First-principles data

amorphous InGaZnO4 of low density (5.24 g/cm³), O atom (bonded to 1 In and 2 Ga at 1.81 to 2.15 Å), defect-free, quenched sample 8 | r2SCAN with semicore states (remark: such values missed their lab check; a learned potential made the glass) | electric quadrupole coupling constant C_Q of the O-17 nucleus: 4.23 MHz
In-Ga-Zn oxide (amorphous, 1:1:2 metal atomic ratio), O atom (bonded to 1 In, 1 Ga and 2 Zn at 1.82 to 2.24 Å), defect-free, melt-quenched sample 4 | r2SCAN with semicore states (remark: such values missed their lab check; a learned potential made the glass) | electric quadrupole coupling constant C_Q of the O-17 nucleus: 3.36 MHz
In-Ga-Zn oxide (amorphous, 4:1:1 metal atomic ratio), O atom (bonded to 4 In; 2.31 Å from the defect) at interstitial H (charge +1; as a hydroxyl; nearest metals In at 2.5 Å, In at 2.6 Å, In at 2.8 Å, Ga at 3.1 Å and In at 3.1 Å) | HSE06 on r2SCAN geometries (remark: such values missed their lab check; a learned potential made the glass) | electric quadrupole coupling constant C_Q of the O-17 nucleus: 1.55 MHz
a-InZnO (In:Zn = 1:5), O atom (bonded to 1 In and 3 Zn; 3.20 Å from the defect) at interstitial H (charge -1; as a hydroxyl; nearest metals Zn at 2.3 Å, Zn at 2.3 Å, Zn at 2.6 Å, Zn at 2.7 Å and Zn at 2.9 Å) | r2SCAN meta-GGA (remark: such values missed their lab check; a learned potential made the glass; it may ionize in a larger cell; metals trap two of the electrons, and in HSE06 such forms are almost never as stable as charge +1) | electric quadrupole coupling constant C_Q of the O-17 nucleus: -2.91 MHz | EFG tensor asymmetry: 0.67